hybrid DFT (HSE06) gives In2Ga2Al3P7 (R3m, rhombohedral) a strong-absorption onset (α = 10 μm⁻¹) of 3.268 eV, a reflectivity R(λ = 589 nm) of 28.09 %, a real part of the complex refractive index at 589 nm of 3.256, a 589 nm extinction coefficient of 0.020, a real part of the complex refractive index at 193 nm of 2.079 and a 193 nm extinction coefficient of 3.021. MN15-L predicts that Na2Se5 (C2/m, monoclinic) ([001]–[010] shear strain: +2.25%) has a strong-absorption onset (α = 10 μm⁻¹) of 1.744 eV, a reflectivity R(λ = 589 nm) of 39.00 %, a real part of the complex refractive index at 589 nm of 4.068, a 589 nm extinction coefficient of 0.996, a real part of the complex refractive index at 193 nm of 1.492 and a 193 nm extinction coefficient of 1.398. SOGGA11-X gives orthorhombic CsPbBr3 (Pnma) (-2.4% uniaxial strain along [010]) a strong-absorption onset (α = 10 μm⁻¹) of 6.143 eV, a reflectivity R(λ = 589 nm) of 9.168 %, a real part of the complex refractive index at 589 nm of 1.869, a 589 nm extinction coefficient of 0.000, a real part of the complex refractive index at 193 nm of 2.899 and a 193 nm extinction coefficient of 0.547. hybrid DFT (HSE06) predicts that Zn6STe5 (P3m1, trigonal) has a strong-absorption onset (α = 10 μm⁻¹) of 3.517 eV, a reflectivity R(λ = 589 nm) of 22.89 %, a real part of the complex refractive index at 589 nm of 2.833, a 589 nm extinction coefficient of 0.051, a real part of the complex refractive index at 193 nm of 2.239 and a 193 nm extinction coefficient of 2.566. GW (G0W0@r²SCAN) predicts that Ca3P2 (P63/mmc, hexagonal) has a strong-absorption onset (α = 10 μm⁻¹) of 3.513 eV, a reflectivity R(λ = 589 nm) of 17.45 %, a real part of the complex refractive index at 589 nm of 2.435, a 589 nm extinction coefficient of 0.000, a real part of the complex refractive index at 193 nm of 1.917 and a 193 nm extinction coefficient of 1.610. hybrid DFT (HSE06) predicts that Ca2LuSbO6 (C2/m) has a strong-absorption onset (α = 10 μm⁻¹) of 6.249 eV, a reflectivity R(λ = 589 nm) of 9.290 %, a real part of the complex refractive index at 589 nm of 1.877, a 589 nm extinction coefficient of 0.000, a real part of the complex refractive index at 193 nm of 2.439 and a 193 nm extinction coefficient of 0.266. DFT (r2SCAN) gives CdAlF5 (Immm, orthorhombic) a strong-absorption onset (α = 10 μm⁻¹) of 6.979 eV, a reflectivity R(λ = 589 nm) of 2.910 %, a real part of the complex refractive index at 589 nm of 1.411, a 589 nm extinction coefficient of 0.000, a real part of the complex refractive index at 193 nm of 1.591 and a 193 nm extinction coefficient of 0.074. DFT (r2SCAN) gives Fr2NiH4 (I4/mmm, tetragonal) (P = 3 GPa) a strong-absorption onset (α = 10 μm⁻¹) of 2.936 eV, a reflectivity R(λ = 589 nm) of 12.56 %, a real part of the complex refractive index at 589 nm of 2.068, a 589 nm extinction coefficient of 0.220, a real part of the complex refractive index at 193 nm of 1.929 and a 193 nm extinction coefficient of 0.434. QSGW predicts that chalcopyrite MgSiAs2 has a strong-absorption onset (α = 10 μm⁻¹) of 3.045 eV, a reflectivity R(λ = 589 nm) of 27.58 %, a real part of the complex refractive index at 589 nm of 3.212, a 589 nm extinction coefficient of 0.000, a real part of the complex refractive index at 193 nm of 1.783 and a 193 nm extinction coefficient of 2.483. mBJ gives tetragonal SrSnO3 (I4/mcm, tetragonal) a strong-absorption onset (α = 10 μm⁻¹) of 5.186 eV, a reflectivity R(λ = 589 nm) of 8.769 %, a real part of the complex refractive index at 589 nm of 1.841, a 589 nm extinction coefficient of 0.000, a real part of the complex refractive index at 193 nm of 2.059 and a 193 nm extinction coefficient of 0.215. mBJ gives SrBi2O6 (P-31m, trigonal) (uniaxially strained by +3% along [11-20]) a strong-absorption onset (α = 10 μm⁻¹) of 3.146 eV, a reflectivity R(λ = 589 nm) of 12.15 %, a real part of the complex refractive index at 589 nm of 2.070, a 589 nm extinction coefficient of 0.000, a real part of the complex refractive index at 193 nm of 1.963 and a 193 nm extinction coefficient of 0.792. hybrid DFT (HSE06) gives Sr2Si3O8 (C2/m, monoclinic) a strong-absorption onset (α = 10 μm⁻¹) of 7.322 eV, a reflectivity R(λ = 589 nm) of 7.148 %, a real part of the complex refractive index at 589 nm of 1.730, a 589 nm extinction coefficient of 0.000, a real part of the complex refractive index at 193 nm of 1.961 and a 193 nm extinction coefficient of 0.051.